Computed values

OSr2Te (Cmcm, #63) was studied in HSE06 hybrid DFT, where its calculated widest band gap in the vicinity of the Fermi level equals 2.290 eV and its calculated occupied-unoccupied gap equals 2.290 eV.
Within DFT (PBEsol), the (010) surface of Au3Ge2 (P-1, #2) (t_film = 21.0 Å) is found to have an average nearest-neighbor distance of 2.578 Å, a separation of the film's two opposite outermost atomic planes of 19.56 Å and a min. internuclear distance of 2.510 Å.
Within WC, Ni3AgAl2 (P4/mmm) is found to have a DOS within ~0.4 eV of EF of 0.475 states/eV per atom.
Within HSE06 hybrid DFT, Au6In2Sn (C2/m, #12) is found to have a DOS within ~0.2 eV of EF of 0.262 states/eV per atom.
Within r2SCAN meta-GGA, a neutral Se vacancy defect (VSe) (site 3 of 5) in a sheet of ordered Hf0.6Zr0.4Se2 (30-atom host supercell) (remark: doubtful: the moment doesn't fit the electron count, so bands are partly filled on this k-mesh) is found to have a calculated widest band gap in the vicinity of the Fermi level of 1.010 eV and a calculated occupied-unoccupied gap of 0.000 eV.
The (100) surface of BCuSc (Cmcm, #63) (t_film = 5.1 Å) was studied in DFT (PBEsol) (remark: doubtful), where its DOS within ~0.2 eV of EF equals 0.602 states/eV per atom.
Within r2SCAN meta-GGA, the (100) surface of La3NiPt3 (Imm2, #44) (t_film = 4.0 Å) is found to have a WF of 2.80 eV.
The (10-10) surface of GeNbTi (P-62m, #189) (t_film = 17.8 Å) was studied in MACE-MPA-0 (machine-learned potential), where its surface energy equals 2.13 J/m².
The (101) surface of B2W3 (P4/mbm, #127) (t_film = 8.4 Å) was studied in DFT (PBEsol), where its WF equals 4.31 eV.
The (001) surface of MgS (P42/mnm) (10.2 Å film) was studied in HSE06 hybrid DFT, where its average nearest-neighbor distance equals 2.392 Å, its separation of the film's two opposite outermost atomic planes equals 8.275 Å and its min. internuclear distance equals 2.368 Å.
Within DFT (PBEsol), the (001) surface of AuHfIn (Cmcm, #63) (t_film = 8.4 Å) is found to have a DOS within ~0.2 eV of EF of 0.592 states/eV per atom.
Within DFT-LDA, the (0001) surface of Bi2S3 (bismuth sulfide) (R-3c, #167) (t_film = 12.4 Å) is found to have a calculated smallest valence-to-conduction band gap at the same k-point of 1.175 eV. When Bi2S3 (Pnma) is measured, the smallest direct gap is 1.7 eV (electrodeposited film).
Within WC, the (11-20) surface of Au3AgZn4 (R-3m) (11.0 Å film) (remark: doubtful: it includes the strain energy of another functional's geometry) is found to have a surface energy of 1.34 J/m².
A neutral Ga vacancy defect (VGa) (5-fold site) in Al4BaGa3 (P4/mmm, #123) (32-atom supercell, elemental reference states) was studied in PET-OMat-S (machine-learned potential), where its energy of formation equals 1.33 eV.
Within r2SCAN meta-GGA, Co3GeNiSi (Pmn21, #31) (remark: doubtful) is found to have an average volume per atom of 11.0 Å³/atom.
Within HSE06 hybrid DFT, neutral interstitial Hf (Hf_i) in HfRaS3 (Pm, #6) (30-atom host supercell) (remark: doubtful: the moment doesn't fit the electron count, so bands are partly filled on this k-mesh) is found to have a calculated widest band gap in the vicinity of the Fermi level of 0.375 eV, a calculated occupied-unoccupied gap of 0.000 eV, a total spin magnetic moment of the cell of 1 μ_B and a maximum spin magnetic moment on a single atom of 0.439 μ_B.